DFT results

According to r²SCAN, an O atom (bonded to 2 In and 2 Zn at 2.02 to 2.20 Å) in InGaZnO4 in a low-density amorphous state at 4.75 g/cm³ (pristine structure from quench run 7) (remark: such values missed their lab check; a learned potential made the glass) has a ¹⁷O NMR quadrupolar coupling parameter C_Q of 2.14 MHz and an electric field gradient asymmetry parameter of 0.44.